DFT results

Formula, Symmetry, System, Theory, Remark, Result
tetragonal MnNi, No. 123, +1.5% axial strain along [001] at fixed cross-section, PBE, doubtful, density of states within about 0.4 eV of the Fermi level 0.935 states/eV per atom
trigonal Pd4Se4Te6Ti, No. 156, -, LDA, -, density of states within about 0.4 eV of the Fermi level 0.508 states/eV per atom
hexagonal CSi5, No. 187, (0001) in-plane biaxial strain of -0.5%, revTPSS, -, density of states within about 0.4 eV of the Fermi level 0.137 states/eV per atom
Ta2TiMoS8, Pmm2, +0.5% biaxial strain in the (010) plane, optB88-vdW, -, "density of states within about 0.4 eV of the Fermi level 0.632 states/eV per atom; energy relative to the unstrained cell 0.815 meV/atom; mean in-plane stress, positive in tension 1.184 GPa"